- N dangling bond plus added F (two Si back-bonds) near the Si3N4/Al0.25Ga0.75N polar-face interfaces, 1.8 Å into amorphous Si3N4 from interface 2 (N face, (000-1), of Al0.25Ga0.75N): TASK (remark: one site in one model; one charge is only metastable; a lower structure may be missing; the passivant doesn't stay bonded at the defect; the defect moves or rebonds away from this site; a nearby site is lower; a lower state of another sort isn't counted; the same calculation in HSE06 missed its lab check) defect transition level (-1/-2) above EV of Al0.25Ga0.75N -1.36 eV
- aluminum vacancy near the Al2O3/Al0.25Ga0.75N(0001) interface, d = 0.8 Å from interface 1 into Al0.25Ga0.75N, (0001) Ga-face of Al0.25Ga0.75N abutting Al2O3, NN: 3 N + 1 O: HSE (remark: one site in one model; the defect moves or rebonds away from this site; includes a wider rearrangement of the stack; not converged with the cell's size; this method missed its lab check) defect transition level (+4/+3) above EV of Al0.25Ga0.75N 0.27 eV, trap level (+4/+3) below EC of Al0.25Ga0.75N 3.45 eV, E(+4/+3) − EV, with EV of amorphous Al2O3 0.49 eV, trap depth below the conduction band of amorphous Al2O3, +4/+3 transition 4.94 eV, defect transition level (+3/+2) above EV of Al0.25Ga0.75N 1.45 eV, trap level (+3/+2) below EC of Al0.25Ga0.75N 2.26 eV
- interstitial oxygen near the interfaces of SiO2 with the two polar faces of Al0.25Ga0.75N, 5.7 Å into the amorphous SiO2 from interface 2, the N face, (000-1), of Al0.25Ga0.75N against SiO2, bonded to 1 O + 1 Si at charge +1, bonded to 1 Ga + 1 Si at charge -2: TASK (remark: one site in one model; includes a wider rearrangement of the stack; the defect moves or rebonds away from this site; not converged with the cell's size; its depth differs with its charge; the same calculation in HSE06 missed its lab check) defect transition level (0/-2) above EV of Al0.25Ga0.75N 1.77 eV